First-principles data

Within r2SCAN+U, LiNiBO₃ (space group P-1) is found to have a volume of 9.3 Å³ per atom.
RbNiSbF₆ (space group P3) was studied in r2SCAN+U, where its volume equals 17.1 Å³ per atom.
Within r2SCAN, AgAuHF₆ (space group P1) is found to have a volume of 13.9 Å³ per atom.
Within r2SCAN, Y2AuGa2 (space group C2/m) is found to have a volume of 21.9 Å³ per atom.
Li6UTi2N6 (space group P-31m) was studied in r2SCAN, where its volume equals 9.7 Å³ per atom.
Within r2SCAN, Ir₂VAl (space group P4/mmm) is found to have a volume of 13.6 Å³ per atom.
Within r2SCAN, Ag₂MgZr₂F₁₄ (space group C2/m) is found to have a volume of 14.3 Å³ per atom.
Within r2SCAN, MnIn₂AlS₆ (space group C2/c) is found to have a volume of 21.2 Å³ per atom.